{"compound": "sodalite-type Mg4P6N12S", "system": "(321) facet", "method": "r2SCAN meta-GGA", "remark": "may be polar", "surface energy γ [J m-2]": 2.3}